First-principles data

Formula & System & Theory & Remark & Result \\
\hline
freestanding monolayer β-antimonene with one adsorbed Cl atom & - & r2SCAN+rVV10 & such values missed their lab check & trap level E_t − E_v (+1/0) 0.11 eV; trap depth E_c − E_t (+1/0) 1.39 eV; vacuum-referenced (+1/0) charge transition level -4.96 eV; trap level E_t − E_v (0/−1) 0.57 eV; trap depth E_c − E_t (0/−1) 0.93 eV; vacuum-referenced (0/-1) charge transition level -4.50 eV \\
vacant O site near the interface of the HfO2/SiO2 stack on the (001) face of Si & 2.1 Å into the amorphous SiO2 from interface 2, the first interface of SiO2 with HfO2, at a site bonded to 2 Si & r2SCAN meta-GGA & one site in one model; one charge is only metastable; includes a wider rearrangement of the stack; not converged with the cell's size; the same calculation in HSE06 missed its lab check & +2/+1 CTL with respect to the VBM of Si -0.06 eV; +1/0 CTL with respect to the VBM of Si -0.93 eV \\